We ran GGA-PBEsol on hexagonal titanium aluminide (TiAl) (P-6m2, No. 187) (-3% biaxial strain in the (0001) plane, other dimensions held) and found that its avg. NN distance r_NN is 2.759 Å, its minimum distance from Al to its nearest neighbors is 2.759 Å and its longest center-to-vertex distance in the Al coordination polyhedron is 2.807 Å.
When tetragonal BiCr4LiO8 (I-4m2, No. 119) (+3.6% uniaxial strain along [100], other dimensions held) is calculated with GGA-PBEsol, the avg. NN distance r_NN is 2.016 Å, the minimum distance from Bi to its nearest neighbors is 2.180 Å and the longest center-to-vertex distance in the Bi coordination polyhedron is 2.202 Å.
We ran GGA-PBEsol on Al2NP (P3m1) (+2.4% biaxial strain in the (10-10) plane, other dimensions held) and found that its avg. NN distance r_NN is 2.047 Å, its minimum distance from N to its nearest neighbors is 1.926 Å and its longest center-to-vertex distance in the N coordination polyhedron is 2.097 Å.
When monoclinic ordered W0.75Mo0.25Se1.75Te0.25 (Cm, No. 8) (+1.12% shear strain between [001] and [010]) is calculated with rVV10, the avg. NN distance r_NN is 2.585 Å, the minimum distance from Se to its nearest neighbors is 2.562 Å and the longest center-to-vertex distance in the Se coordination polyhedron is 2.586 Å.
When tetragonal La2O4Pd (I4/mmm, No. 139) (on the lattice of La2CuO4) is calculated with GGA-PBEsol, the avg. NN distance r_NN is 2.191 Å and the average nearest-neighbor distance at the 4-coordinate Pd site is 1.982 Å.
We ran GGA-PBE on rhombohedral AlCu (R-3m, No. 166) (on the lattice of PtCu) and found that its avg. NN distance r_NN is 2.678 Å and its average nearest-neighbor distance at the 12-coordinate Al site is 2.706 Å.
We ran GGA-PBE on antiperovskite Mn3NPd (spins alternating (111) planes) and found that its avg. NN distance r_NN is 2.110 Å.
When rhombohedral ordered PbS0.25Se0.25Te0.5 (R3m, No. 160) (+3% biaxial strain in the (0001) plane, other dimensions held) is calculated with LDA, the avg. NN distance r_NN is 3.109 Å, the minimum distance from Se to its nearest neighbors is 3.081 Å and the longest center-to-vertex distance in the Se coordination polyhedron is 3.105 Å.
We ran GGA-PBEsol on a 2D slab of titanium diselenide (TiSe2) (+1.5% biaxial strain in its plane) and found that its avg. NN distance r_NN is 2.541 Å, its out-of-plane distance between the outermost atoms is 3.063 Å, its minimum distance from Se to its nearest neighbors is 2.541 Å and its longest center-to-vertex distance in the Se coordination polyhedron is 2.541 Å.
When rhombohedral tin telluride (SnTe) (R-3m, No. 166) (on the lattice of PtTe) is calculated with PBE+D3(BJ), the avg. NN distance r_NN is 2.758 Å and the average nearest-neighbor distance at the 6-coordinate Sn site is 2.775 Å.
When PbSrHf2O6 (P4mm) (on the lattice of PbSrTi2O6) is calculated with GGA-PBE, the avg. NN distance r_NN is 2.100 Å and the average nearest-neighbor distance at the 5-coordinate Hf site is 1.976 Å.
When a 2D slab of cadmium bromide (CdBr2) is calculated with r²SCAN, the avg. NN distance r_NN is 2.798 Å, the out-of-plane distance between the outermost atoms is 3.130 Å, the length of lattice vector a is 4.018 Å and the average nearest-neighbor distance at the 3-coordinate Br site is 2.798 Å.
When orthorhombic Co2H6SnZr (Amm2, No. 38) (+1.6% biaxial strain in the (001) plane, other dimensions held) is calculated with GGA-PBEsol, the avg. NN distance r_NN is 1.730 Å, the minimum distance from H to its nearest neighbors is 1.547 Å and the longest center-to-vertex distance in the H coordination polyhedron is 1.753 Å.
We ran GGA-PBE on trigonal CdPbSeTe (P3m1, No. 156) (on the lattice of CdHgSeTe) and found that its avg. NN distance r_NN is 2.768 Å and its average nearest-neighbor distance at the 4-coordinate Pb site is 2.994 Å.
We ran GGA-PBE on a sheet of Ga3Te2Se (+3% biaxial strain in its plane) and found that its avg. NN distance r_NN is 2.565 Å, its out-of-plane distance between the outermost atoms is 5.174 Å, its minimum distance from Se to its nearest neighbors is 2.500 Å and its longest center-to-vertex distance in the Se coordination polyhedron is 2.592 Å.
When rutile iron(II) fluoride (P42/mnm, No. 136) (on the lattice of MnF2) is calculated with GGA-PBEsol (remark: doubtful), the avg. NN distance r_NN is 2.047 Å.
When IrPtGeSi (Pm) (+3% biaxial strain in the (001) plane, other dimensions held) is calculated with GGA-PBE, the avg. NN distance r_NN is 2.459 Å, the minimum distance from Si to its nearest neighbors is 2.416 Å and the longest center-to-vertex distance in the Si coordination polyhedron is 3.027 Å.
When tetragonal titanium trialuminide (TiAl3) (I4/mmm, No. 139) (on the lattice of CuAl3) is calculated with GGA-PBEsol, the avg. NN distance r_NN is 2.756 Å and the average nearest-neighbor distance at the 12-coordinate Ti site is 2.756 Å.
When tetragonal strontium titanate (SrTiO3) (P4/mbm, No. 127) (+1.6% biaxial strain in the (110) plane, other dimensions held) is calculated with GGA-PBEsol, the avg. NN distance r_NN is 2.125 Å, the minimum distance from O to its nearest neighbors is 1.948 Å and the longest center-to-vertex distance in the O coordination polyhedron is 1.979 Å.
When cubic AuCu2Sn (Fm-3m, No. 225) is calculated with r²SCAN (remark: doubtful), the avg. NN distance r_NN is 2.734 Å, the length of lattice vector a is 6.314 Å and the average nearest-neighbor distance at the 8-coordinate Au site is 2.734 Å.
When vacancy-ordered double perovskite cesium platinum iodide (+2.4% biaxial strain in the (001) plane, other dimensions held) is calculated with r²SCAN, the avg. NN distance r_NN is 3.025 Å, the minimum distance from Cs to its nearest neighbors is 4.147 Å and the longest center-to-vertex distance in the Cs coordination polyhedron is 4.192 Å.
When orthorhombic ordered Sn0.125Si0.375Ge0.5 (Amm2, No. 38) (+2.4% uniaxial strain along [010], other dimensions held) is calculated with GGA-PBEsol, the avg. NN distance r_NN is 2.450 Å, the minimum distance from Ge to its nearest neighbors is 2.411 Å and the longest center-to-vertex distance in the Ge coordination polyhedron is 2.607 Å.
When rhombohedral ordered In0.6Ga0.2Al0.2As (R3m, No. 160) (on the lattice of In3GaAlP5) is calculated with r²SCAN, the avg. NN distance r_NN is 2.442 Å and the average nearest-neighbor distance at the 4-coordinate As site is 2.483 Å.
When tetragonal CoFe2Pt (I4/mmm, No. 139) (on the lattice of Fe2PtPd) is calculated with GGA-PBEsol, the avg. NN distance r_NN is 2.648 Å and the average nearest-neighbor distance at the 12-coordinate Co site is 2.659 Å.